PBE0 gives Na$_{2}$AgAl$_{3}$O$_{6}$ (space group C2/m, No. 12) (remark: doubtful: it includes the strain energy of another functional's geometry) a formation energy referenced to the R-3m phases of NaAlO$_{2}$ and AgAlO$_{2}$ of 27.42 meV/atom.